Calculated properties

Task: estimate the DFT-PBEsol result for monoclinic Na2HPO4 (P2_1, No. 4) (uniaxial ε_[010] = +1%, ε_⊥ = 0).
Answer: energy relative to the unstrained cell 0.141 meV/atom and uniaxial stress, positive in tension 0.821 GPa

Q: What does PET-OMAD-S+D3(BJ) (machine-learned potential) give for Al4As3Sb (R3m) (+1.2% biaxial strain in the (10-10) plane)?
A: The energy relative to the unstrained cell is 2.566 meV/atom and the mean in-plane stress, positive in tension is 1.446 GPa.

Q: What does PET-MAD-S 1.6 (machine-learned potential) give for tetragonal AgCuIn2Se2S2 (P-4, No. 81) (-0.8% equibiaxial strain in (100))?
A: The energy relative to the unstrained cell is 0.354 meV/atom and the mean in-plane stress, positive in tension is -0.333 GPa.

Q: What does non-SCC DFTB (tight binding) give for orthorhombic SiO2 (Pccn, No. 56) (ε_biax = +3% in the (100) plane, all other strains zero)?
A: The energy relative to the unstrained cell is 21.43 meV/atom and the mean in-plane stress, positive in tension is 8.425 GPa.

Task: estimate the r2SCAN+rVV10 result for Ge4STe3 (Pm) (+1.5% biaxial strain in the (010) plane).
Answer: energy relative to the unstrained cell 2.466 meV/atom and mean in-plane stress, positive in tension 1.052 GPa

Task: estimate the MACE-MPA-0 (machine-learned potential) result for orthorhombic Sr2RhO2S2 (Imm2, No. 44) (+3% equibiaxial strain in (001)) (remark: doubtful: it relaxed to a cell whose proportions differ from the given one's by over 8%).
Answer: energy relative to the unstrained cell 9.936 meV/atom and mean in-plane stress, positive in tension 2.741 GPa

Task: estimate the PET-OMAD-S (machine-learned potential) result for a 2D slab of Sn4S5Se3 (in-plane strain: +1.2%, biaxial).
Answer: energy relative to the unstrained cell 2.876 meV/atom and mean in-plane stress, positive in tension 0.940 N/m

Q: What does MACE-MPA-0 (machine-learned potential) give for cubic Si4GeC3 (P-43m, No. 215) (uniaxial ε_[111] = +2%, ε_⊥ = 0)?
A: The energy relative to the unstrained cell is 4.716 meV/atom and the uniaxial stress, positive in tension is 5.805 GPa.